Calculated properties

compound	symmetry	case	theory	result
hexagonal FrZnI3	P63/mmc, no. 194	-	DFT-PBEsol	shear modulus (Hill average) 4.26 GPa; Young's modulus (Hill average) 11.52 GPa; elastic constant C11 24.15 GPa; elastic constant C12 8.91 GPa; elastic constant C13 4.23 GPa; elastic constant C33 35.01 GPa
cubic NbCo4Al	F-43m, no. 216	+0.75% [001] uniaxial strain	MACE-MPA-0 (machine-learned potential)	lowest optical phonon at the zone centre (negative if imaginary) 15.17 cm⁻¹
rhombohedral BaCuZn2	R-3m, no. 166	-	DFT (LDA)	volume 21.7 Å³ per atom
Ni2Co3Pd	P-6m2	-1% biaxial strain in the (11-20) plane	PBEsol+DMFT	calculated band gap 0.00 eV
rhombohedral BeCdZn2Se4	R3m, no. 160	-	DFT-r2SCAN	density 5.180 g/cm³; mean distance to the nearest neighbour 2.395 Å; lattice constant a 3.986 Å; lattice constant c 39.71 Å; mean distance from the Se site to its 4 nearest neighbours 2.460 Å
tetragonal Ir3Ga2Al	P4/mmm, no. 123	-	DFT-r2SCAN	density 15.00 g/cm³; mean distance to the nearest neighbour 2.608 Å; lattice constant a 3.014 Å; lattice constant c 9.055 Å; mean distance from the Ir site to its 8 nearest neighbours 2.612 Å
NaGeAs	P3m1	-	PET-OMat-S (machine-learned potential)	elastic constant C44 10.37 GPa; Poisson's ratio (Hill average) 0.267; longitudinal speed of sound in a polycrystal 3.805 km/s; transverse speed of sound in a polycrystal 2.146 km/s; elastic Debye temperature 244.7 K
Sc3SbBi2	P-3m1	on the lattice of Y3SbBi2	HSE03+SOC	calculated band gap 0.00 eV